compound & system & functional & tail gauche bond count [per cell] & avg. no. of bonds to substrate [per molecule] & O(molecule)–Zn(surface) bond length [Å] \\
\hline
bare wurtzite ZnO(10$\bar{1}$0) & ordered monolayer of the alcohol C18H38O (R-OH → RO* + H*, R = octadecyl, H* on a surface anion), 2.98 molecules per square nanometre, with 1 in the computational cell & rev-vdW-DF2 & 0 & 1 & 1.94 \\